{"compound": "TiNbCu4(110) surface", "space_group": "Amm2", "system": "7.7 Å thick film", "method": "WC", "work function [eV]": 3.50}
{"compound": "CoNiAl2", "system": "film with its surfaces parallel to the (110) planes, thickness ≈ 10 Å, In substituted for the outermost Al", "method": "r²SCAN", "work function [eV]": 4.16}
{"compound": "NbO", "system": "film with its surfaces parallel to the (110) planes, thickness ≈ 8 Å, Ru substituted for the outermost Nb", "method": "GGA-PBE", "work function [eV]": 4.93}
{"compound": "TaPO", "space_group": "P21/c", "system": "(010) surface, 8.5 Å film", "method": "r²SCAN", "work function [eV]": 4.54}
{"compound": "CoCuAl2(100) surface", "space_group": "Pmn2_1", "system": "6.2 Å thick film", "method": "GGA-PBEsol", "work function [eV]": 4.75}
{"compound": "TaWN2(11-20) surface", "space_group": "P3m1", "system": "6.1 Å thick film", "method": "GGA-PBE", "work function [eV]": 3.65}
{"compound": "Sc2SeTe2", "system": "Ge substituting for Sc (3-fold site) in a sheet, 12.5% Ge", "method": "r²SCAN+rVV10", "remark": "doubtful", "work function [eV]": 5.99}
{"compound": "SiS2", "system": "Cl_S defect in a sheet, 1 in every 24 substituted", "method": "GGA-PBEsol", "work function [eV]": 3.91}